DFT results

We ran r2SCANh on monoclinic GeSi2S6 (space group C2/c) and found that its volume is 22.8 Å³ per atom.
We ran r²SCAN on CuZn3InS5 (space group C2221) and found that its net moment is 0.00 μB per atom.
When trigonal Zr3Hf2N4(10-13) (space group P-3m1) is calculated with RPBE (remark: on (10−13)), the barrier to splitting gaseous CO in RPBE is 0.00 eV.
We ran HSE on trigonal Nb6Mn3O11 (space group P-3m1) and found that its calculated band gap is 1.23 eV.